First-principles data

According to r²SCAN, Cu substituting for Mg in MgLa2GeO6 (R-3) (1 in 4) (remark: doubtful: the run may have ended in a false, metastable or unconverged electronic or spin state) has a substitutional energy of 5.43 eV.

At the r²SCAN level, substitutional titanium on the tantalum site ($\mathrm{Ti_{Ta}}$) in BiTaLi$_2$O$_6$ (R3) (1 out of 4) shows a substitutional energy of 2.71 eV.

At the r2SCAN+rVV10 level, Mo substituting for W (site 1 of 3) in W2N3 (Cm) (1 in 12) (remark: doubtful: the average over energy may be far from the value at the Fermi level itself, and can even change the other way) shows an electronic DOS in a window of about ±0.4 eV centered on the Fermi energy of 0.080 states/eV per atom.

According to SOGGA11, neutral tin on the rhodium site ($\mathrm{Sn_{Rh}}$) (site 1 of 3) in Sn$_3$AgRh$_4$Sr$_2$ (P$\bar{4}$m2) (30-atom cell, chemical potentials of the pure elements) (remark: doubtful: it includes the strain energy of another functional's geometry) has a ΔE$_f$ of 1.63 eV.

At the r²SCAN level, a neutral N interstitial in Ca2ScPd4Ge3 (P-4m2) (30-atom cell, from the pure elements) shows a ΔE$_f$ of -0.08 eV.

At the HSE06 level, substitutional tungsten on the vanadium site ($\mathrm{W_{V}}$) (site 3 of 3) in V$_{10}$Si$_6$C (P$\bar{3}$1m) (1 out of 20) shows a substitutional energy of 0.75 eV.

At the r²SCAN level, the Ga$_4$Mn$_5$V (110) surface (P4/mmm) (4.0 Å slab) (remark: doubtful) shows a magnetization M of 1.49 μ_B/atom.

At the N12-SX level, the NaCl-type RaO (110) surface (10.0 Å slab) shows a theoretical E$_g$ (direct) of 1.899 eV.

According to MACE-MPA-0 (machine-learned potential), MnBe5Te6 (Cm) has a formation enthalpy of -0.31 eV per atom.

According to PBEsol, the Pd$_3$NbMg$_2$ (101) surface (P4/mmm) (11.3 Å slab) has an electronic DOS in a window of about ±0.2 eV centered on the Fermi energy of 0.586 states/eV per atom.

At the r²SCAN level, a (001) film of ScVSb (about 13 Å thick (on the ordered crystal's own axes), with Y for the outermost Sc) shows a magnetization M of 0.16 μ_B/atom.

According to MACE-MPA-0 (machine-learned potential), a neutral aluminum vacancy ($\mathrm{V_{Al}}$) (site 1 of 6) in Al$_6$Cu$_3$Ni$_2$Pt (P4mm) (48-atom cell, chemical potentials of the pure elements) has a ΔE$_f$ of 1.46 eV.

According to evGW@r2SCAN, MnTl$_2$Cl$_6$ (Fm$\bar{3}$m) has a theoretical electronic band gap of 3.64 eV.

According to r²SCAN, a neutral iodine vacancy ($\mathrm{V_{I}}$) in SrKBrI$_2$ (Cmcm) (30-atom supercell) has a maximum displacement of a host atom from its unrelaxed position of 0.181 Å.

According to r2SCAN+D3(BJ), a sheet of InScS$_3$ (Cmc2$_1$) (1-layer slab) has a theoretical E$_g$ (direct) of 2.409 eV.

At the HSE06 level, the AuKI$_4$ (001) surface (P2$_1$/c) (20.3 Å slab) shows a theoretical E$_g$ (direct) of 1.273 eV.

According to HISS, the Ga$_2$NP (110) surface (Pmc2$_1$) (15.2 Å slab) has an E$_{vac}$ − E$_{CBM}$ of 3.69 eV.

According to HSEsol, the Sn$_3$AuSb (010) surface (P2$_1$/c) (8.9 Å slab) (remark: doubtful: it includes the strain energy of another functional's geometry) has a surface energy of 0.48 J/m2.

At the PBEsol level, substitutional hafnium on the zirconium site ($\mathrm{Hf_{Zr}}$) (15-fold site) in CoZr$_2$Ge$_2$ (C2/m) (Hf doping level: 12.5%) shows an electronic DOS in a window of about ±0.4 eV centered on the Fermi energy of 0.664 states/eV per atom.

According to r²SCAN, a neutral yttrium vacancy ($\mathrm{V_{Y}}$) (site 2 of 2) in Sc$_4$Y$_3$N$_7$ (R$\bar{3}$m) (42-atom supercell) has a mean radial shift ⟨Δr⟩ of the defect's first neighbours (negative if inward) of 0.164 Å and a maximum displacement of a host atom from its unrelaxed position of 0.165 Å.

According to PBEsol, substitutional manganese on the iron site ($\mathrm{Mn_{Fe}}$) in Co$_7$Fe (Fm$\bar{3}$m) (1 out of 4) (remark: doubtful) has a total spin magnetic moment of the cell of 54.2 Bohr magnetons.

At the r²SCAN level, the (001) surface of Ti2Co7 (Fmmm) (17.4 Å film) (remark: doubtful) shows a theoretical electronic band gap of 0.00 eV.

According to LDA, the Ga$_2$SSe$_2$ (010) surface (Cm) (5.6 Å slab) (remark: doubtful: it includes the strain energy of another functional's geometry) has a surface energy of 0.61 J/m2.

According to HSE06, substitutional hafnium on the tungsten site ($\mathrm{Hf_{W}}$) (6-fold site) in Al$_2$W$_3$Zr$_3$C$_4$ (P$\bar{3}$m1) (1 out of 12) has an electronic DOS in a window of about ±0.4 eV centered on the Fermi energy of 0.271 states/eV per atom.